SCAN predicts that Y2Lu2S3O4 in Amm2 (remark: doubtful: it includes the strain energy of another functional's geometry) has an energy of mixing from Y4S3O4 and Lu4S3O4 in the Amm2 structure of -2.992 meV/atom.